ScNi4P2 (scandium nickel phosphide) in P42/mnm, tetragonal
functional: r2SCAN
interband ε2 at 3 eV: 11
interband ε2 at 5 eV: 6.8

Ca2YGaTe5 (calcium yttrium gallium telluride) in Cmc21, orthorhombic
functional: r²SCAN+rVV10
distance to the convex hull: 52 meV atom⁻¹
E_coh per atom: 4.08 eV/atom
mass density: 5.22 g/cm³
formation enthalpy with spin-orbit coupling: -1.370 eV/atom

Rb4Cd2PbGe in Amm2
functional: r2SCAN
valence-band separation Ev1 − Ev2: 0.46 eV

LaPtZnGa2 in Imm2
functional: r2SCAN
unscreened plasma frequency: 5.03 eV
rms Fermi velocity ⟨v_F²⟩^(1/2): 6.65 ×10⁵ m/s
ρ·λ: 13.4 ×10⁻¹⁶ Ω m²
ħω_p,min: 4.47 eV
plasma frequency along the direction where it is highest: 5.34 eV
product of bulk resistivity and mean free path (ρ0λ) along the optimal axis: 11.7 ×10⁻¹⁶ Ω m²

LaEuIr2B2N2 in P4mm
functional: r2SCAN
average imaginary part of the interband relative permittivity (800–2500 nm): 19

La2Te4O11 in C2/c
functional: r2SCAN
C44: 33.9 GPa
C55: 35.4 GPa
C66: 38.9 GPa
C15: -15.3 GPa
C25: -11.0 GPa
C35: -17.4 GPa

C14H14N4O7 in P21, monoclinic
functional: r²SCAN+rVV10
density-of-states mass of conduction electrons: 4.2 m0
CB effective density of states at 300 K: 2.1e+20 cm^-3
energy offset of the second conduction band from the first: 0.13 eV
mh*: 3.7 m0
density of states effective mass of holes: 3.5 m0
NV (300 K): 1.7e+20 cm^-3

CsKTlSb (cesium potassium thallium antimonide) in Amm2, orthorhombic
functional: r²SCAN shifted to the HSE06 gap with spin–orbit coupling
long-wavelength refractive index: 3.11
optical permittivity ε_opt: 9.65
589 nm refractive index: 2.98
Δn (long-wavelength limit): 1.338
birefringence at 589 nm: 0.996
energy at which direct absorption first reaches 1 per micrometre: 0.62 eV

CsI4 in P21/c
functional: r²SCAN+rVV10
C46: -3.8 GPa

Zr4Mo2C3P3 in C2/c
functional: r2SCAN
ρ × λ (worst axis): 33.2 ×10⁻¹⁶ Ω m²

Ba2Sr in Immm
functional: r2SCAN
interband ε2 at 0.5 eV: 45
interband ε2 at 0.75 eV: 29
interband ε2 at 1 eV: 20
interband ε2 at 1.25 eV: 15
interband ε2 at 1.5 eV: 13
interband ε2 at 2 eV: 7.9

WCl6 (tungsten chloride) in R-3, rhombohedral
functional: HSE06
calculated minimum direct band gap: 2.59 eV
calculated fundamental gap including spin–orbit effects: 2.50 eV
calculated lowest direct energy gap with spin–orbit effects: 2.50 eV

intermetallic Ca2Mg3Ag4 in Cmce, orthorhombic
functional: r2SCAN
nearest-neighbour Mg–Ag distance: 2.74 angstrom
nearest-neighbour Ca–Ag distance: 3.13 angstrom

Ba7Al4Sb9 (barium aluminum antimonide) in Pmmn, orthorhombic
functional: r²SCAN+rVV10
shear modulus of elasticity: 17.4 GPa
Young's modulus: 44.8 GPa
Poisson's coefficient ν: 0.29
mass density: 5.09 g/cm³
bulk modulus: 34.3 GPa
universal anisotropic index: 0.85
measured: density = 5.14 g/cm³ (orthorhombic, calculated from the unit cell, X-ray diffraction)

SrMo6Se4S4 in P1, triclinic
functional: r2SCAN
average Bader charge of Sr: 1.58 e
average Bader charge of Mo: 0.93 e
average Bader charge of Se: -0.85 e
average Bader charge of S: -0.95 e

Ca3Mn2Si3O12 in I41/a, tetragonal
functional: r²SCAN+U
ratio of bulk modulus to shear modulus: 2.33
longitudinal sound velocity: 7.82 km/s
shear-wave speed cs: 4.08 km/s
average acoustic velocity: 4.57 km/s
TD: 612 K
minimum lattice thermal conductivity: 1.8 W/mK